Task: estimate the r²SCAN result for CsMg2Hg2As3 [Pmmm].
Answer: enthalpy of formation -0.47 eV per atom

Task: estimate the GGA-PBEsol result for ordered TaSi₀.₅Ge₀.₅ [Pmmm, no. 47].
Answer: enthalpy of formation -0.20 eV per atom

Q: What does LDA give for La4Li4SiGe3 [C2] (remark: doubtful: it includes the strain energy of another functional's geometry)?
A: The enthalpy of formation is -0.45 eV per atom.

Q: What does MACE-MPA-0 (machine-learned potential) give for Bi₂PrLi₃ [P3̄m1, no. 164]?
A: The enthalpy of formation is -0.71 eV per atom.

Q: What does mBEEF give for Ca₈Te₃SeH₈ [C2/m, no. 12] (remark: doubtful: it includes the strain energy of another functional's geometry)?
A: The enthalpy of formation is -1.10 eV per atom.

Q: What does GGA-PBEsol give for lithium niobate-type ZnGeO₃?
A: The enthalpy of formation is -1.60 eV per atom.

Q: What does BEEF-vdW give for AuAgK₂Cl₅F [Fmm2, no. 42] (remark: doubtful: it includes the strain energy of another functional's geometry)?
A: The enthalpy of formation is -1.26 eV per atom.

Task: estimate the HSE result for PtCoAs [P4/nmm, no. 129] (remark: doubtful: it includes the strain energy of another functional's geometry).
Answer: enthalpy of formation -0.10 eV per atom

Task: estimate the PET-OMat-S (machine-learned potential) result for Ag₃Te₆BrCl₂ [P1, no. 1].
Answer: enthalpy of formation -0.25 eV per atom

Task: estimate the SCAN result for CdAu₂GeTe₄ [Amm2, no. 38] (remark: doubtful: it includes the strain energy of another functional's geometry).
Answer: enthalpy of formation -0.12 eV per atom

Task: estimate the r²SCAN result for FeMoB₂ [Pnma, no. 62].
Answer: enthalpy of formation -0.22 eV per atom

Q: What does SevenNet-0 (machine-learned potential) give for Al₂CoNi₂Nb [Pmma, no. 51]?
A: The enthalpy of formation is -0.48 eV per atom.

Task: estimate the r²SCAN result for Pt2ZnSi2 [C2/m].
Answer: enthalpy of formation -0.54 eV per atom

Task: estimate the HSE result for Rh10SnGe5 [Pm].
Answer: enthalpy of formation -0.67 eV per atom

Q: What does GGA-PBEsol give for W₃Ti₃C₄ [P3m1, no. 156]?
A: The enthalpy of formation is -0.25 eV per atom.

Task: estimate the GGA-PBEsol result for Al₂In₆O [Fm3̄m, no. 225].
Answer: enthalpy of formation -0.03 eV per atom